* orthorhombic Zr4PdZn (space group Cmmm, orthorhombic), wavelength: 633, thickness: 10: GGA-PBE C*ab 5, flat-surface solar absorptance 38 %, light transmittance τv of a layer of thickness 10 nm under daylight illumination 17 %, spectral width of the hyperbolic region 0.00 eV, reflectance difference between polarizations at 633 nm 5 points, mean absorption cross section per unit volume of a small sphere in water at wavelengths from 400 to 700 nm 14.7 μm² per μm³